Computed values

We ran PBEsol ΔSCF on r2SCAN+rVV10 geometries on a Cl atom (bonded to Si) of intact adsorbed SiCl2 on bare Ir(111) (coverage 0.98 per nm²) (remark: its lab check passed, but had no case like this; at best metastable, as a reacted form is lower) and found that its Cl 2p3/2 core-level binding energy (CLBE, Fermi-level reference, aligned to one measured peak) is 198.87 eV.
We ran HSE06 ΔSCF on r2SCAN+rVV10 geometries on a Cl atom (bonded to 2 In of the surface) of reacted Cl2 (split into Cl (on O) and Cl (on In)) on In2O3(111) (bixbyite, clean surface) (adsorption density 0.56 nm⁻²) (remark: its lab check passed, but had no case like this; other products may be lower) and found that its Cl 2p3/2 binding energy (referenced to the vacuum level of the adsorbate-free surface, calibrated to one measured line) is 203.50 eV.
We ran RPBE ΔSCF on r2SCAN+rVV10 geometries on a Cl atom (bonded to 3 Pt of the surface) of the adsorbed product of the step BCl3 → BCl2* + Cl* on adsorbate-free Pt(111) (adsorption density 0.94 nm⁻²) (remark: its lab check passed, but had no case like this; the program warned about the relaxation's electronic state; the product may have lower forms) and found that its Cl 2p3/2 core-level binding energy (CLBE, Fermi-level reference, aligned to one measured peak) is 198.55 eV.
When a Cl atom (in ClMoO2; bonded to Mo) of reacted MoO2Cl2 (split into ClMoO2 (on O and Zr) and Cl (on Zr)) on bare, unpassivated (001) surface of the monoclinic polymorph of ZrO2 (adsorption density 0.93 nm⁻²) is calculated with PBEsol ΔSCF on r2SCAN+rVV10 geometries (remark: its lab check passed, but had no case like this; the surface is metastable, as it has a lower form; other products may be lower), the Cl 2p3/2 binding energy (referenced to the vacuum level of the adsorbate-free surface, calibrated to one measured line) is 204.81 eV.
When a Cl atom (bonded to Ti, and to Hf of the surface; one of 2 alike) of intact adsorbed TiCl4 on fluorine-terminated m-HfO2(001) with a bridging F density of 7.6 nm⁻² (adsorption density 0.95 nm⁻²) is calculated with HSE06 ΔSCF on r2SCAN+rVV10 geometries (remark: its lab check passed, but had no case like this; one of several forms of this termination; the surface is metastable, as it has a lower form), the Cl 2p3/2 binding energy (referenced to the vacuum level of the adsorbate-free surface, calibrated to one measured line) is 204.66 eV.
We ran r2SCAN ΔSCF on r2SCAN+rVV10 geometries on a Cl atom (bonded to Zr, and to Cu of the surface; one of 4 alike) of intact adsorbed ZrCl4 on bare Cu(100) (coverage 0.99 per nm²) (remark: its lab check passed, but had no case like this) and found that its Cl 2p3/2 core-level binding energy (CLBE, Fermi-level reference, aligned to one measured peak) is 198.63 eV.
We ran r2SCAN ΔSCF on r2SCAN+rVV10 geometries on a Cl atom (bonded to Mo, and to Zn of the surface) of intact adsorbed MoO2Cl2 on unfunctionalized (10-10) face of ZnO in the wurtzite structure (adsorption density 0.75 nm⁻²) (remark: its lab check passed, but had no case like this; partly dissociated, with a bond stretched by over 18%; at best metastable, as a reacted form is lower) and found that its Cl 2p3/2 binding energy (referenced to the vacuum level of the adsorbate-free surface, calibrated to one measured line) is 204.02 eV.
We ran r2SCAN ΔSCF on r2SCAN+rVV10 geometries on a Cl atom (bonded to Al) of intact adsorbed AlCl3 on α-quartz SiO2(10-10) with 7.6 vicinal silanols per nm² (coverage 0.76 per nm²) (remark: its lab check passed, but had no case like this) and found that its Cl 2p3/2 binding energy (referenced to the vacuum level of the adsorbate-free surface, calibrated to one measured line) is 204.76 eV.
We ran PBEsol ΔSCF on r2SCAN+rVV10 geometries on a Cl atom (bonded to W, and to Co of the surface) of intact adsorbed WCl5 on adsorbate-free Co(0001) (adsorption density 1.19 nm⁻²) (remark: its lab check passed, but had no case like this) and found that its Cl 2p3/2 core-level binding energy (CLBE, Fermi-level reference, aligned to one measured peak) is 198.82 eV.
We ran PBEsol ΔSCF on r2SCAN+rVV10 geometries on a Cl atom (bonded to Zr, and to Al of the surface; one of 2 alike) of intact adsorbed ZrCl4 on F/AlN(0001) at θ = 0.75 F per surface Al (adsorption density 1.00 nm⁻²) (remark: its lab check passed, but had no case like this; the slab has an unscreened polarization field; the slab's own field lowers the top's lines by roughly 0.55 eV against the substrate's; a bond of the surface opens) and found that its Cl 2p3/2 binding energy (referenced to the vacuum level of the adsorbate-free surface, calibrated to one measured line) is 205.56 eV.
We ran r2SCAN ΔSCF on HSE06 geometries on an added Cl atom (bonded to 1 Si at 2.12 Å and 1 In at 2.55 Å with an angle of 107°; 0.4 Å into the amorphous SiO2 from the interface) at an O vacancy with added Cl (charge +1; 0.4 Å into the amorphous SiO2 from the interface) in a stack of amorphous InGaZnO4 with an amorphous SiO2 overlayer (model #2) (remark: atoms' shifts narrowly missed their lab check; one small model of the interface; includes a wider rearrangement of the stack) and found that its XPS binding energy of Cl 2p3/2 from the valence-band edge of amorphous InGaZnO4, with single-line calibration to experiment is 199.14 eV.
When a Cl atom (in AlCl2; bonded to Al) of the adsorbed product of the step O-H* + AlCl3 → O-AlCl2* + HCl on am-Ta2O5 with a surface OH concentration of 4.7 per nm² (adsorption density 0.79 nm⁻²) is calculated with r2SCAN ΔSCF on r2SCAN+rVV10 geometries (remark: its lab check passed, but had no case like this; one small patch, and a learned potential made the glass; the surface is metastable, as it has a lower form; the product may have lower forms), the Cl 2p3/2 binding energy (referenced to the vacuum level of the adsorbate-free surface, calibrated to one measured line) is 202.91 eV.